Simulation summary

With evGW0@r2SCAN, we obtain for LiNCO (Pm) a calculated smallest direct gap of 7.976 eV and a median energy of the optical transitions of 10.72 eV.

With r2SCAN+D4, we obtain for MgHg3S4 (R3m) (+1.6% biaxial strain in the (0001) plane) a calculated smallest direct gap of 0.313 eV.

Calculations on monoclinic C<sub>6</sub>H<sub>14</sub>O<sub>5</sub> (C2) with r2SCAN+rVV10 yield a calculated smallest direct gap of 6.465 eV.

With r2SCAN meta-GGA, we obtain for tetragonal Al4 As2 Ga1 Sb3 (I-4m2) (-1.5% biaxial strain in the (001) plane) a calculated smallest direct gap of 1.289 eV.

Calculations on tetragonal rubidium calcium chloride (P4/mbm) (on the lattice of RbSrCl3) with DFT (PBEsol) yield a calculated smallest direct gap of 5.000 eV.

Calculations on C12H12Se4 (C2/m) (at 4.5 GPa) with r2SCAN+D3(BJ) yield a calculated smallest direct gap of 1.491 eV.

With HSE06 hybrid DFT, we obtain for rhombohedral Ga2 Hg3 O6 (R-3c) a calculated smallest direct gap of 3.286 eV.

With evGW0@r2SCAN, we obtain for trigonal Br2 Cl1 Rb3 (P-3m1) a calculated smallest direct gap of 7.594 eV.